First-principles data

Task: estimate the PBE+D3(BJ) result for S3SeW2 [P3m1, No. 156].
Answer: harmonic mean of the directional hole effective masses 0.682 m_e